DFT results

When gaseous VCl3(OSiMe3)⁻ (triplet, anion of: trichloro(trimethylsiloxo)vanadium) is calculated with ωB97X-D3(BJ), the largest Cl-V-O angle is 111 degrees.